Simulation summary

Compound  Space group  Method  Real dielectric function ε_1(633 nm)  ε_2 at 633 nm
Fe15Rh  Pm-3m, cubic  r²SCAN  -0.76  20
LaCu2GaSi  I4mm  r²SCAN  -1.6  15
IrNbRh2  P4/mmm, tetragonal  r²SCAN  6.7  49
C3Cr2V2  C2/m, monoclinic  r²SCAN  2.1  22
Cu5Zn3  P4/mmm, tetragonal  r²SCAN  -17  1.7
Ag4Au5Cu  P4/mmm, tetragonal  r²SCAN  -13  3.2
Y5BiSb4  R-3m  r2SCAN+rVV10  8.5  12
CuPtRh2  R3m, rhombohedral  r²SCAN  -22  23
Al2Ru3Zr  P4/mmm, tetragonal  r²SCAN  6.7  13
BiSn4Te7  P-3m1, trigonal  r2SCAN+rVV10  11  30
Au3CuSi4Y2  P-4m2, tetragonal  r²SCAN  9.0  27
Hf4RhAg  P4/mmm  r²SCAN  5.6  21